r²SCAN gives In2GeS (I-42d, no. 122) a formation energy of -0.3 eV/atom.
r2SCAN+rVV10 predicts that CaIn2 (P63/mmc, no. 194) has a formation energy of -0.6 eV/atom.
HSE06+D3 gives DySeF (P4/nmm, no. 129) a formation energy of -3.2 eV/atom.
r²SCAN gives Cu2CdSnTeSe3 (Cm, no. 8) a formation energy of -0.4 eV/atom.
r²SCAN predicts that TbPdGe (Pnma) has a formation energy of -1.0 eV/atom.
r²SCAN predicts that Sc5Te2 (C2/c, no. 15) has a formation energy of -0.7 eV/atom.
r²SCAN gives Li5GeAs3 (C2/m, no. 12) (without spin polarization) a formation energy of -0.7 eV/atom.
r²SCAN predicts that Mn2Fe5Al (P4/mmm) has a formation energy of 0.0 eV/atom.
r²SCAN gives Mg36MoIr17 (P4/mmm, no. 123) (without spin polarization) a formation energy of -0.3 eV/atom.
r²SCAN gives Sc3AlO6 (R-3, no. 148) a formation energy of -3.7 eV/atom.
r²SCAN predicts that rock-salt lanthanum phosphide (Fm-3m, no. 225) has a formation energy of -1.8 eV/atom. When LaP (Fm-3m) is measured, the formation enthalpy is -72.2 kcal/mol (NaCl type).
r²SCAN predicts that LuPt2Ge (Pnma, no. 62) has a formation energy of -1.1 eV/atom.
r2SCAN+rVV10 predicts that Sc4Co3Cu (P4/mmm, no. 123) has a formation energy of -0.3 eV/atom.
r2SCAN+U predicts that PbVTeO6 (P-31c) has a formation energy of -1.7 eV/atom.
HSE gives Ba4Ta2O9 (P-62m, no. 189) a formation energy of -3.0 eV/atom.
r²SCAN gives HfTi3TaN4 (Cm, no. 8) a formation energy of -1.7 eV/atom.